Calculated properties

| formula | symmetry | case | theory | remark | result |
|---|---|---|---|---|---|
| Mo3Si | Pm-3n | Ge on Mo's site, rich limits set by the pure elements or spontaneous vacancies, ignoring other compounds | RPBE on r2SCAN geometries | not checked against measurements | solution energy (Mo-rich, Ge from bulk Ge) 1.97 eV; solution energy (Si-rich, Ge from bulk Ge) 1.57 eV |
| rhombohedral LaAlO3 | No. 167 | defect pair of a Si substitutional on Al and an O vacancy defect, ground-state configuration in each charge state | DFT-HSE06 | rough, as the host's stress is far from linear; the pair may not be bound; not checked against measurements | relaxation volume (charge +2, Fermi level at the valence band top) -3.1 Å³; relaxation volume (charge +2, Fermi level at the conduction band bottom) -6.1 Å³ |
| cubic GaP | - | P vacancy defect, total magnetization (μB): 1 for q = -2, 0 for q = -3 | DFT-r2SCAN | one charge is never the lowest (negative U); the same atoms are lower as another defect; such energies were too low in their lab check | vertical photoionization energy (electron release from charge -3) 0.51 eV; vertical emission energy if radiative (hole capture at charge -3) 1.34 eV |
| an N vacancy near the interface of SiO2 on Si3N4 (model 2) | - | 6.3 Å into the amorphous Si3N4 from interface 2, at a site bonded to 3 Si, Fermi level at the VBM of amorphous Si3N4, against N2 molecules | DFT-r2SCAN | one site in one model; the defect moves or rebonds away from this site; not converged with the cell's size; not checked against measurements | formation energy (charge -2) 8.41 eV; formation energy (charge -3) 11.83 eV |